DFT results

With r2SCAN + SOC, we obtain for monoclinic C10H17NO6 (space group No. 4) an energy separation of the spin-split valence bands of 0.00 meV and a spin splitting of the conduction band of 0.00 meV.
With r2SCAN + SOC, we obtain for monoclinic C12H14N4O4Zn (space group No. 15) an energy separation of the spin-split valence bands of 0.00 meV, a VB spin-splitting coefficient α of 0.00 eV Å, a spin splitting of the conduction band of 0.00 meV and a CB spin-splitting coefficient α of 0.00 eV Å.
With r2SCAN + SOC, we obtain for monoclinic hafnium tetrabromide (HfBr4) (space group No. 13) an energy separation of the spin-split valence bands of 0.00 meV, a VB spin-splitting coefficient α of 0.00 eV Å, a spin splitting of the conduction band of 0.00 meV and a CB spin-splitting coefficient α of 0.00 eV Å.
Calculations on monoclinic ordered BaSr1.5Ca0.5MgSi2O8 (space group No. 6) with r2SCAN + SOC yield an energy separation of the spin-split valence bands of 2 meV and a spin splitting of the conduction band of 0.00 meV.
Calculations on BaSrNI (space group R-3m) with r2SCAN + SOC yield an energy separation of the spin-split valence bands of 0.00 meV, a VB spin-splitting coefficient α of 0.00 eV Å, a spin splitting of the conduction band of 0.00 meV and a CB spin-splitting coefficient α of 0.00 eV Å.
Calculations on tetragonal KTlCl4 (space group No. 88) with r2SCAN + SOC yield an energy separation of the spin-split valence bands of 0.00 meV, a VB spin-splitting coefficient α of 0.00 eV Å, a spin splitting of the conduction band of 0.00 meV and a CB spin-splitting coefficient α of 0.00 eV Å.
With r2SCAN + SOC, we obtain for petzite Ag3AuTe2 an energy separation of the spin-split valence bands of 4 meV, a VB spin-splitting coefficient α of 0.21 eV Å and a spin splitting of the conduction band of 19 meV.
With r2SCAN + SOC, we obtain for trigonal RbPbAs (space group No. 156) an energy separation of the spin-split valence bands of 140 meV, a spin splitting of the conduction band of 310 meV and a CB spin-splitting coefficient α of 2.3 eV Å.
With r2SCAN + SOC, we obtain for monoclinic Al(SH)S (space group No. 6) an energy separation of the spin-split valence bands of 22 meV and a spin splitting of the conduction band of 0.00 meV.
With r2SCAN + SOC, we obtain for rhombohedral Sr2Ca(AsO4)2 (space group No. 166) an energy separation of the spin-split valence bands of 0.00 meV, a VB spin-splitting coefficient α of 0.00 eV Å, a spin splitting of the conduction band of 0.00 meV and a CB spin-splitting coefficient α of 0.00 eV Å.
With r2SCAN + SOC, we obtain for triclinic C14H13N3O7 (space group No. 2) an energy separation of the spin-split valence bands of 0.00 meV, a VB spin-splitting coefficient α of 0.00 eV Å, a spin splitting of the conduction band of 0.00 meV and a CB spin-splitting coefficient α of 0.00 eV Å.
Calculations on monoclinic Rb2HfBr4F2 (space group No. 12) with r2SCAN + SOC yield an energy separation of the spin-split valence bands of 0.00 meV, a VB spin-splitting coefficient α of 0.00 eV Å, a spin splitting of the conduction band of 0.00 meV and a CB spin-splitting coefficient α of 0.00 eV Å.